{"compound": "BiSbS₃", "space_group": "R3m, #160", "method": "PET-OMat-S+D3(BJ) (machine-learned potential)", "formation energy per atom [eV atom⁻¹]": -0.40}